cubic Ti3PtO (space group Pm-3m, No. 221)
functional: HSE06
remark: doubtful: it includes the strain energy of another functional's geometry
energy of formation: -1.59 eV per atom

Co3Ni2 (space group P4/mmm)
functional: PBEsol
bulk modulus: 240 GPa

monoclinic Ba3HfZr2P6 (space group C2/m, No. 12)
functional: r2SCAN
bulk modulus: 76 GPa

LaY2RhPd2In3 (space group Amm2)
functional: LDA
calculated band gap: 0.00 eV